First-principles data

formula; space group; case; method; remark; result
PtCaSi; No. 62; r2SCAN-optimized geometry with lattice parameters b < a < c; GGA-PBEsol; -; ballistic conductance per area (across the (111) plane) 0.506 ×10¹⁵ S/m²
NiAs-type PtSb; No. 194; structure optimized with r2SCAN; GGA-PBEsol; -; "ballistic conductance per area (across the (0001) plane) 0.734 ×10¹⁵ S/m²; ballistic conductance per area (across the (10-10) plane) 0.732 ×10¹⁵ S/m²; ballistic conductance per area (across the (11-20) plane) 0.742 ×10¹⁵ S/m²; ballistic conductance per area (across the (10-11) plane) 0.723 ×10¹⁵ S/m²"
RhNb; No. 51; -; RPBE; "not checked against measurements; the lattice has imaginary phonons at 295 K in one or more functionals"; "ballistic conductance per area (across the (001) plane) 0.885 ×10¹⁵ S/m²; ballistic conductance per area (across the (100) plane) 0.700 ×10¹⁵ S/m²; ballistic conductance per area (across the (010) plane) 0.959 ×10¹⁵ S/m²; ballistic conductance per area (across the (110) plane) 0.966 ×10¹⁵ S/m²; ballistic conductance per area (across the (101) plane) 0.878 ×10¹⁵ S/m²; ballistic conductance per area (across the (011) plane) 1.02 ×10¹⁵ S/m²"
Pd3Ca2Sb4; No. 139; structure optimized with r2SCAN; r2SCAN with spin–orbit coupling; -; "ballistic conductance per area (across the (001) plane) 0.113 ×10¹⁵ S/m²; ballistic conductance per area (across the (100) plane) 0.408 ×10¹⁵ S/m²; ballistic conductance per area (across the (110) plane) 0.443 ×10¹⁵ S/m²; ballistic conductance per area (across the (101) plane) 0.406 ×10¹⁵ S/m²; ballistic conductance per area (across the (111) plane) 0.442 ×10¹⁵ S/m²"